Simulation summary

With DFT-r2SCAN, we obtain for VPt<sub>12</sub>Ga<sub>3</sub> (P4/mmm, No. 123) a Bader partial charge averaged over V sites of 1.45 e, a Bader partial charge averaged over Pt sites of -0.37 e and a Bader partial charge averaged over Ga sites of 0.98 e.

Calculations on Zr<sub>2</sub>NiCu<sub>3</sub>Si<sub>4</sub> (P-4m2, No. 115) with DFT-r2SCAN yield a Bader partial charge averaged over Zr sites of 1.59 e, a Bader partial charge averaged over Ni sites of -0.56 e, a Bader partial charge averaged over Cu sites of -0.30 e and a Bader partial charge averaged over Si sites of -0.43 e.